Computed values

compound & space group & theory & G [GPa] & Young's modulus [GPa] \\
\hline
Rb2BaO2 & P-3m1 & r2SCAN+rVV10 & 13 & 34 \\
Zr4Al2S & C2/m & r2SCAN+rVV10 & 58 & 150 \\
Zn2AgCu & P4/mmm, #123 & r2SCAN meta-GGA & 39 & 106 \\
disodium diselenide (Na2Se2) & P6_3/mmc, #194 & r2SCAN+rVV10 & 14 & 36 \\
Sc4Ga2O & I4/mmm & DFT (PBEsol) & 52 & 131 \\
Rh6LaGe4 & P-6m2, #187 & r2SCAN meta-GGA & 82 & 216 \\
Y4Ni3Al & Pmm2 & r2SCAN meta-GGA & 24 & 64 \\
Zn17Y2 & R-3m, #166 & r2SCAN meta-GGA & 62.8 & 155 \\
HgRb2AsI6 & Fm-3m, #225 & r2SCAN+rVV10 & 7 & 19 \\
Sc2CS & R-3m, #166 & r2SCAN meta-GGA & 98 & 236 \\
MnCo4Ga5 & P4/mmm & r2SCAN meta-GGA & 76 & 196 \\
LaCaGe3 & Fmmm, #69 & r2SCAN meta-GGA & 31 & 78 \\
Hf3SiC & Cmcm & r2SCAN+rVV10 & 109 & 270 \\
Pt4Co & I4/mmm, #139 & r2SCAN meta-GGA & 84 & 226 \\
Ag3TbTe3 & R-3, #148 & r2SCAN+rVV10 & 17 & 46 \\
BaTl2Te2 & R-3m, #166 & r2SCAN+rVV10 & 14 & 35 \\
WC-type hafnium monosulfide & P-6m2, #187 & DFT (PBEsol) & 102 & 254 \\
Ta2Cu3O8 & P-1, #2 & r2SCAN+U & 59 & 153 \\
Zn4KP3 & R-3m, #166 & r2SCAN+rVV10 & 37 & 92 \\
Ti2Sc2N3 & R-3m, #166 & r2SCAN meta-GGA & 129 & 319 \\
Mn3NbTi3 & P-6m2, #187 & r2SCAN meta-GGA & 70 & 172 \\
yavapaiite-type BaGeP2O8 & - & r2SCAN+U & 54 & 133 \\
V3C & Cmcm, #63 & r2SCAN meta-GGA & 145 & 366 \\
Sc4Pd2In5 & Pbam & r2SCAN meta-GGA & 43 & 111 \\